Computed values

Within HSE06 on r2SCAN geometries, an O atom (bonded to 1 In, 1 Ga and 2 Zn; to 2 In, 1 Ga and 1 Zn without the defect; 3.93 Å from the defect) at an O vacancy holding one H (charge +1; as H on metal; the missing O was bonded to 3 In; nearest metals In at 2.0 Å, In at 2.1 Å, In at 2.3 Å, Zn at 3.1 Å and In at 3.1 Å) in InGaZnO4 in the amorphous state (remark: such values missed their lab check; a learned potential made the glass) is found to have a quadrupole coupling C_Q of ¹⁷O of -3.93 MHz.